Calculated properties

Within DFT-r2SCAN, PbTe2 (Pa-3, cubic) is found to have a volume of 38.7 Å³/atom.
InPd6V (P4/mmm, tetragonal) was studied in TM, where its net moment equals 0.10 μB/atom.
CaWO4 (I41/a) was studied in Hartree-Fock, where its onset of strong absorption (10 per μm) equals 14.24 eV, its reflectance at 589 nm equals 5.697 %, its refractive index at 589 nm equals 1.627, its extinction coefficient at 589 nm equals 0.000, its refractive index at 193 nm equals 1.684 and its extinction coefficient at 193 nm equals 0.000. In experiments on it, the refractive index is 1.92 (tetragonal, anisotropic).
Within DFT-PBEsol, Ni4Ru3Al (Pmmm) (+0.75% biaxial strain in the (001) plane) is found to have a density of states within about 0.2 eV of the Fermi level of 1.177 states/eV per atom, an energy relative to the unstrained cell of 1.292 meV/atom and a mean in-plane stress, positive in tension of 2.277 GPa.
Within DFT-r2SCAN, a sheet of SnZrS2Se2 (-1% biaxial strain in its plane) (remark: doubtful) is found to have an ionization energy of 6.35 eV.
ZnCaPH (R-3m, rhombohedral) was studied in DFT-PBEsol, where its lowest optical phonon at the zone centre (negative if imaginary) equals 94.90 cm⁻¹, its mean electronic relative permittivity equals 8.873 and its long-wavelength refractive index (mean over directions) equals 2.979.
NbCrBa2O6 (Fm-3m, cubic) (-1.6% uniaxial strain along [111]) was studied in PBEsol+DMFT (remark: not the ground state), where its calculated band gap equals 2.48 eV.
Within r2SCAN+D3(BJ), C16H10ZnN4O2 (P-1) (+1.2% uniaxial strain along [100]) (remark: doubtful: the cell isn't fully relaxed) is found to have a mean electron mass of 6.02 m_e.
WIn6O12 (R-3, rhombohedral) (+2.4% biaxial strain in the (10-10) plane) was studied in DD-RSH-CAM, where its calculated smallest direct gap equals 4.298 eV.
Ba2ZnO3 (P-3m1) was studied in DFT-PBEsol, where its calculated band gap equals 1.92 eV.
Ag3Co2Sc3 (P-62m, hexagonal) was studied in DFT-PBEsol, where its energy of formation equals -0.25 eV/atom.
Within DFT-PBEsol, ordered Cs0.75Na0.25Te (Immm, orthorhombic) (+1.6% uniaxial strain along [001]) is found to have a volume of 47.2 Å³/atom.
Mn3PtFe4 (C2/m, monoclinic) was studied in DFT-PBEsol (remark: doubtful), where its energy of formation equals -0.05 eV/atom.
Within DFT-PBEsol, RuAsSe (P21/c) is found to have a volume of 17.3 Å³/atom.
Within DFT-PBEsol, ZnV2CrN (P4/mmm, tetragonal) (remark: doubtful) is found to have a largest spin moment on one atom of 0.299 μB.
Within DFT-r2SCAN, Co2SbO6 (P-31m, trigonal) is found to have an energy of formation of -1.33 eV/atom.
Cd7Pt (Fm-3m, cubic) was studied in DFT-HSE06, where its density of states within about 0.2 eV of the Fermi level equals 0.216 states/eV per atom.
Cu2CdGeS2Te2 (Ama2) was studied in DFT-HSE06 (remark: doubtful), where its calculated band gap equals 0.37 eV.
Rb2SCl4Br2 (I4/mmm) was studied in HSE06+BSE, where its binding energy of the lowest direct exciton equals 1.322 eV and its energy of the lowest bright exciton equals 2.152 eV.
Within DFT-PBEsol, W3MoO12 (Pmm2) (-1% biaxial strain in the (010) plane) (remark: doubtful) is found to have a mean electron mass of 0.23 m_e.
Within PBEsol+DMFT, Al3AgTi (P3m1, trigonal) (at 15 GPa) is found to have a largest lasting moment of a d shell in the paramagnet of 0.250 μB, a largest instantaneous moment of a d shell of 1.710 μB and a mass enhancement of the quasiparticles of 1.153.
Within BEEF-vdW, Sb2O3 (diantimony trioxide) (P21/m, monoclinic) (at 4 GPa) is found to have a calculated band gap of 2.65 eV. When Sb2O3 (phase not stated) at ambient pressure is measured, the band gap is 4.2 eV.
Within SevenNet-0 (machine-learned potential), MnCdTe2 (Cm, monoclinic) is found to have a volume of 34.1 Å³/atom.
ZnPt6W (P4/mmm, tetragonal) was studied in SevenNet-0 (machine-learned potential) (remark: without LO-TO splitting), where its top optical phonon equals 145 cm-1.
Ni4FeMn3 (P4/mmm, tetragonal) was studied in DFT-PBEsol, where its longitudinal speed of sound in a polycrystal equals 5.607 km/s, its transverse speed of sound in a polycrystal equals 2.759 km/s and its elastic Debye temperature equals 407.8 K.
AlIn2As3 (Cmcm, orthorhombic) was studied in LDA+SOC, where its calculated band gap equals 0.00 eV.
Ga4AlNSb4 (R3m, rhombohedral) was studied in DFT-r2SCAN, where its density of states within about 0.2 eV of the Fermi level equals 0.097 states/eV per atom.
Ga2Co2Ge (P-3m1, trigonal) (+1% biaxial strain in the (0001) plane) was studied in PBEsol+DMFT, where its largest lasting moment of a d shell in the paramagnet equals 0.155 μB, its largest instantaneous moment of a d shell equals 1.370 μB and its mass enhancement of the quasiparticles equals 1.350.
Al4CoU (P-62m, hexagonal) (+3% uniaxial strain along [0001]) was studied in DFT (LDA), where its calculated band gap equals 0.00 eV.
Within DFT-PBEsol, Al2GaScO6 (P-3m1, trigonal) (+3% uniaxial strain along [0001], other dimensions held) is found to have an energy relative to the unstrained cell of 8.598 meV/atom and a uniaxial stress, positive in tension of 9.439 GPa.
HfV2WO10 (P4) (at 10 GPa) was studied in r2SCANh, where its onset of strong absorption (10 per μm) equals 4.180 eV, its reflectance at 589 nm equals 18.00 %, its refractive index at 589 nm equals 2.474, its extinction coefficient at 589 nm equals 0.000, its refractive index at 193 nm equals 2.109 and its extinction coefficient at 193 nm equals 1.357.
Within MN12-SX, ThSi2-type YSi2 (I41/amd) (+0.5% biaxial strain in the (110) plane) is found to have a density of states within about 0.2 eV of the Fermi level of 0.316 states/eV per atom.